When the neutral Sb vacancy (next to 3 Ga and 1 In) in Ga2 In1 Sb3 [P3m1, trigonal] (24-atom cell, from the pure elements) is calculated with PBE+D3, the defect formation energy is 2.31 eV. We ran GGA-PBEsol on the neutral Pt vacancy in Pt2 Rh1 [P-3m1, trigonal] (under +1.5% of biaxial strain in the (0001) plane ({111} on the underlying cubic axes), 27-atom cell, Rh-rich) (remark: doubtful: it includes the strain energy of another functional's geometry) and found that its defect formation energy is 1.73 eV. We ran MACE-MPA-0 (machine-learned potential) on a neutral Sb vacancy in hexagonal Na3Sb [P63/mmc] (24-atom cell, Na-rich) and found that its defect formation energy is 0.51 eV. We ran PBE+D3(BJ) on the neutral S vacancy in Mo1 Nb1 S1 Se3 [P3m1, trigonal] (24-atom cell, from the pure elements) and found that its defect formation energy is 3.07 eV.